According to HSE06, ordered CdHf0.5Zr0.5O3 (R3, no. 146) (remark: doubtful: it includes the strain energy of another functional's geometry) has a ΔH_mix relative to CdZrO3 (R32) and CdHfO3 (R32) of -0.115 meV per atom.